{"compound": "wurtzite ZnO", "space_group": "P63mc", "system": "Li on Zn's site next to S on O's site, charge 0, spin 1/2, about Cs symmetry", "method": "HSE", "remark": "this charge is never the stable one", "combined contribution of all lithium atoms to the net spin magnetisation [electrons]": 0.03, "combined contribution of all oxygen atoms to the net spin magnetisation [electrons]": 0.32, "combined contribution of all sulfur atoms to the net spin magnetisation [electrons]": 0.60, "combined contribution of all zinc atoms to the net spin magnetisation [electrons]": 0.05}